{"compound": "L12 Mn3Ge", "system": "+2.4% uniaxial strain along [001], other dimensions held", "method": "WC", "magnetic moment per atom [μB per atom]": 1.79, "expt.": "unstrained Mn3Ge (D0_22, I4/mmm): saturation moment per atom 0.23 μB (298 K, composition Mn3.4Ge)"}
{"compound": "MnCuN", "space_group": "P4/nmm", "system": "at 12 GPa", "method": "DFT (PBEsol)", "magnetic moment per atom [μB per atom]": 0.89}
{"compound": "MnIrCoGe", "space_group": "F-43m", "system": "at 6 GPa", "method": "HSE06 hybrid DFT", "magnetic moment per atom [μB per atom]": 1.28}
{"compound": "Fe8Sb3As", "space_group": "I4mm", "method": "DFT (PBEsol)", "magnetic moment per atom [μB per atom]": 1.45}
{"compound": "GdSnC", "space_group": "P4/nmm", "system": "on the lattice of GdSnO", "method": "PBEsol+SOC", "magnetic moment per atom [μB per atom]": 2.22}
{"compound": "Mn2Ge", "space_group": "P63/mmc", "system": "+4.5% shear strain between [0001] and [11-20]", "method": "DFT (PBEsol)", "magnetic moment per atom [μB per atom]": 1.34}
{"compound": "RbCrS2", "space_group": "R3m", "system": "+2% biaxial strain in the (10-10) plane", "method": "revTPSS", "magnetic moment per atom [μB per atom]": 0.75}
{"compound": "Co4Pt2Ni2Al3Si", "space_group": "Fmm2", "method": "DFT (PBEsol)", "remark": "doubtful", "magnetic moment per atom [μB per atom]": 0.14}
{"compound": "Fe5MoGe2", "space_group": "P-4m2", "method": "HSE06 hybrid DFT", "magnetic moment per atom [μB per atom]": 1.80}
{"compound": "TiVMoSnS8", "space_group": "P2/m", "method": "r²SCAN+D3(BJ)", "magnetic moment per atom [μB per atom]": 0.21}
{"compound": "ZrMn2O6", "space_group": "P-31m", "system": "at 7.5 GPa", "method": "r²SCAN0", "remark": "not the ground state", "magnetic moment per atom [μB per atom]": 0.67}
{"compound": "Y2RuCo3", "space_group": "R-3m", "method": "DFT (PBEsol)", "magnetic moment per atom [μB per atom]": 0.37}